| Compound | Space group | System | Method | Remark | Result |
|---|---|---|---|---|---|
| Ag3Al7 | C2/m | (110) surface, 5.8 Å film | HSEsol | - | calculated VBM–CBM gap 0.00 eV |
| BaVO₂H | P4/mmm, No. 123 | neutral Ba-site vacancy, 30-atom host supercell, chemical potentials taken from the elemental phases | PBEsol | - | E_f 3.65 eV |
| HgZn₂SeTe₂ | I4̄m2, No. 119 | neutral Te-site vacancy, 30 atoms per supercell | PBE0@PBE | - | calculated largest energy gap near the Fermi level 1.919 eV; calculated E_gap (HOMO-LUMO) 1.919 eV |
| LiPb₅Cd₂Te₈ | P1, No. 1 | near pair | PBEsol | - | shortest Li···Li pair distance d_min 3.869 angstrom |
| Pb₂HfRuO₆ | I4/m, No. 87 | - | r²SCAN | - | a-axis length 5.673 angstrom; c lattice constant 8.133 angstrom; ρ 10.02 g cm⁻³; average nearest-neighbor distance 2.129 angstrom; shortest nearest-neighbor distance 1.984 angstrom |
| SrYAgSSe₂ (1 1 0) | Cmcm, No. 63 | 3.9 Å slab | MS1 | doubtful: it includes the strain energy of another functional's geometry | surface formation energy 0.65 J m⁻² |
| CaCu₂Si (101̄0) | P6₃/mmc, No. 194 | 3.5 Å slab | r²SCAN | doubtful | D(E) averaged from about 0.2 eV below to about 0.2 eV above E_F 0.350 states/eV per atom |
| ThIrBi (1 1 0) | F4̄3m, No. 216 | 9.6 Å slab | HISS | - | electron affinity 3.26 eV |
| Sr₄SbTe₃ | Pm3̄m, No. 221 | Sb-site Sn, 1-in-4 replacement | PBEsol | - | D(E) averaged from about 0.4 eV below to about 0.4 eV above E_F 0.469 states/eV per atom |
| YbAuIn₂ (0 0 1) | Cmcm, No. 63 | 11.3 Å slab | MS-PBEl | doubtful | D(E) averaged from about 0.2 eV below to about 0.2 eV above E_F 0.567 states/eV per atom |
| TaSi7C8 | Cm | neutral Si vacancy (site 6 of 7), 32-atom cell | WC | - | D(E) averaged from about 0.4 eV below to about 0.4 eV above E_F 0.163 states/eV per atom |
| TiNb₅Mo₄Co₂ | I4mm, No. 107 | - | PBEsol | - | isotropic aggregate V_S 2.608 km s⁻¹; Debye temperature from elastic constants 352.0 K |
| Pd2Sn | Pnma | Li substituting for Sn, 1 in 8 | r²SCAN | - | a-axis length 5.667 angstrom; b lattice parameter 4.244 angstrom; c lattice constant 8.199 angstrom; average distance from the dopant site to its 10 nearest neighbors 2.761 angstrom; relative change in volume per atom -2.206 % |
| Ru15Rh | Amm2 | neutral Rh-on-Ru antisite (site 11 of 11), 48-atom cell | PBEsol | - | D(E) averaged from about 0.4 eV below to about 0.4 eV above E_F 0.817 states/eV per atom |
| Zr₃TaSe₇Te | Cm, No. 8 | ultrathin sheet, 2-layer | LDA | - | D(E) averaged from about 0.2 eV below to about 0.2 eV above E_F 0.366 states/eV per atom |
| MgTiIrRh | F-43m | neutral Ti-on-Ir antisite, 32-atom cell | PBEsol | - | D(E) averaged from about 0.4 eV below to about 0.4 eV above E_F 0.459 states/eV per atom |